DFT results

Within ωB97X-D3(BJ), the gas-phase abstraction by CH3 from Ru(cymene)(chd), giving Ru(cyclo[C(CH(CH2)(CH3))CHCHC(CH3)CHCH])(chd) and CH4 (chd: 1,3-cyclohexadiene, cymene: p-cymene) is found to have an activation entropy at 298 K and 1 bar relative to the separated reactants on the doublet surface of -130.9 J/(mol K) and a ZPE(TS) − ΣZPE(isolated reactants) for the doublet path of -4.0 kJ/mol.
Within ωB97X-D3(BJ), the gas-phase protolysis Ga(C2H5)3 + HBr → Ga(C2H5)2Br + C2H6 is found to have a ΔS‡ (298 K, 1 bar, singlet path, vs. separated reactants) of -148.0 J/(mol K) and a ΔZPE‡ (singlet, relative to separated reactants) of 3.4 kJ/mol.
Within ωB97X-D3(BJ), the homogeneous gas-phase silylation step NiCl2 + SiHCl3 → Ni(SiCl3)Cl + HCl is found to have an entropy of activation at 298 K and 1 bar relative to the separated reactants on the triplet path of -140.1 J/(mol K) and a zero-point energy contribution to the activation enthalpy relative to the separated reactants on the triplet pathway of -6.5 kJ/mol.
Within ωB97X-D3(BJ), the gas-phase protolysis Ta((CH3)3CN)(N(CH3)2)3 + (CH3)2NNH2 → Ta(CH3N(CH3)NH)((CH3)3CN)(N(CH3)2)2 + HN(CH3)2 is found to have a ΔS‡ (298 K, 1 bar, singlet path, vs. separated reactants) of -216.4 J/(mol K) and a ΔZPE‡ (singlet, relative to separated reactants) of -2.1 kJ/mol.